Computed values

1. CsPr3Ru6Ir2Si6As2 in P-4m2: DFT (r2SCAN) G 60 GPa, Young's modulus of elasticity 149 GPa
2. MnFeSi2 in P21: DFT (r2SCAN) formation enthalpy -0.29 eV atom⁻¹
3. ScRhV2O8 in C2/m, (001) face, on: cation: r²SCAN+U H2O adsorption energy at a metal or metalloid cation site -1.35 eV, NH3 adsorption energy at a metal or metalloid cation site -1.37 eV, adsorption energy difference (H2O minus NH3) at a metal or metalloid cation site 0.02 eV
4. CaBe11Se12 in P-31m: r²SCANh mean atomic volume 16.3 Å3/atom